According to r²SCAN + T-matrix and Boltzmann transport, interstitial H in β-Si3N4 [P63/m] (charge +1, no free-carrier scattering, 1e20 defects/cm³, averaged over directions) (remark: this method missed its lab check on dopants that give free carriers; the defect's scattering is probably a little low; this method makes the pure crystal's conductivity far too high) has an excess thermal resistivity at 300 K of 0.76 m K/kW.